[r²SCAN] low-density non-crystalline InGaZnO4 (mass density 5.53 g/cm³), O atom (bonded to 1 In, 1 Ga and 1 Zn; 2.71 Å from the defect) at an O vacancy (charge 0; the missing O was bonded to 1 In, 2 Ga and 1 Zn; nearest metals Zn at 1.5 Å, Ga at 1.7 Å, Ga at 2.3 Å, In at 2.4 Å and Ga at 3.7 Å) (remark: not checked against measurements; a learned potential made the glass; with the core hole its sign may differ): O 1s BE shift (initial state only) vs. mean O BE of the defect-free film = 0.04 eV, ΔE_B(O 1s, initial state) with respect to the same site in the defect-free cell = 0.16 eV